Task: estimate the r2SCAN+rVV10 result for Mn2Sb2Te5 (space group P-3m1).
Answer: maximum atomic magnetic moment μ_max 4.21 Bohr magnetons, magnetization 0.00 T and lowest energy among non-FM spin configurations, referenced to FM -282 meV per magnetic atom

Task: estimate the HSE06 result for CuTl2F4 (space group P2_1/c).
Answer: calculated VBM–CBM gap 2.85 eV

Q: What does r2SCAN+U give for paraelectric hexagonal YMnO3 (space group P63/mmc)?
A: The formation enthalpy is -3.02 eV per atom.

Experiment gives GeO2 (P3121) a density of 4.28 g/cm³ (hexagonal quartz-like) and a cohesive energy of 4.9094 eV per atom (hexagonal, 0 K).
Task: estimate the r2SCAN+rVV10 result for α-quartz germanium oxide.
Answer: crystallographic density Dx 4.39 g/cc and crystal binding energy relative to isolated atoms 5.05 eV per atom

Q: What does r2SCAN give for Ta2MgO4 (space group Pnnm)?
A: The calculated VBM–CBM gap is 1.83 eV.

Measurements on PtFe3 (Cu3Au (L1_2) type, ordered, Pm-3m) find a saturation moment per atom of 2.2 μB (extrapolated to 0 K, magnetization). Measurements on PtFe3 (ordered fcc, Pm-3m) find an ordered moment of 2.7 μB (for Fe).
Q: What does r2SCAN give for PtFe3 (space group R-3m)?
A: The maximum atomic magnetic moment μ_max is 3.03 Bohr magnetons, the magnetization is 2.04 T, the modulus of the electron spin polarization P(EF) is 45 % and the lowest energy among non-FM spin configurations, referenced to FM is 171.4 meV per magnetic atom.

Measurements on Co (face-centered cubic, Fm-3m) find a formation enthalpy of 0.11 kcal/mol, or 0.00477 eV/atom (298 K, relative to hexagonal Co).
Q: What does r2SCAN give for Co (space group P4132)?
A: The formation enthalpy is 0.05 eV per atom.

Task: estimate the r2SCAN+rVV10 result for SrCd2I6 (space group P-3m1).
Answer: crystallographic density Dx 5.13 g/cc, formation energy with respect to competing phases 31 meV atom⁻¹ and crystal binding energy relative to isolated atoms 2.57 eV per atom